DFT results

Task: estimate the HSE06 hybrid DFT result for a (100)-oriented film of GeMn2SiY (about 8 Å thick, with Fe for the outermost Mn).
Answer: calculated band gap E<sub>g</sub> 0.00 eV

Q: What does GGA-PBEsol give for a (101) slab of L10 NbIr (11.4 Å film)?
A: The calculated band gap E<sub>g</sub> is 0.00 eV.
In experiments on bulk NbIr (phase not stated), the band gap is 0 eV (a metal, no gap).